[r2SCAN+rVV10] Cu monomer on W(211) (remark: this method missed its lab check on metal adatoms; the program warned about an electronic state; the slab's magnetism may be an artefact): adatom adsorption energy, E_ads = E(slab+atom) − E(slab) − E(atom) = -4.311 eV
[r2SCAN+rVV10] Ru monomer on Mo(110) with a quarter of the first-layer atoms replaced by Sn (remark: this method missed its lab check on metal adatoms; the added element's arrangement is assumed): adatom adsorption energy, E_ads = E(slab+atom) − E(slab) − E(atom) = -5.307 eV
[r2SCAN+rVV10] a single H adatom on Cu(111) (remark: not checked against measurements): adatom adsorption energy, E_ads = E(slab+atom) − E(slab) − E(atom) = -2.658 eV
[r2SCAN+rVV10] a single Cu adatom on two layers of pseudomorphic Pd on Ru(0001) (remark: this method missed its lab check on metal adatoms; the added element's arrangement is assumed): adatom adsorption energy, E_ads = E(slab+atom) − E(slab) − E(atom) = -3.261 eV